DFT results

Task: estimate the harmonic transition-state theory on rev-vdW-DF2 result for the Langmuir–Hinshelwood step cyclo[CCCHCH(O)CHCH](a) + O(a) → cyclo[CCCCHCH(O)CH](a) + OH(a) over Mo(110) (remark: this method missed its lab check on barriers).
Answer: log10 of the forward rate constant in s⁻¹ at 200 °C, per site at unit coverages -7.9, log10 of the forward rate constant in s⁻¹ at 300 °C, per site at unit coverages -4.2, log10 of the forward rate constant in s⁻¹ at 400 °C, per site at unit coverages -1.6 and log10 of the reverse rate constant in s⁻¹ at 300 °C, per site at unit coverages 7.3

Q: What does HSE06-D3(BJ)//r²SCAN+rVV10 give for the reaction Si2H6(g) → SiH3* + SiH3* (dissociative adsorption; SiH3 goes to the P atom and SiH3 to the Si atom) at the two atoms of one dimer (bare Si and bare P) on otherwise H-covered Si(001) with a (2×1) reconstruction (surface supercell of 2.36 nm²) (remark: not checked against measurements; its electronic state is in doubt)?
A: The E(product) − E(separated reactants) is -1.16 eV.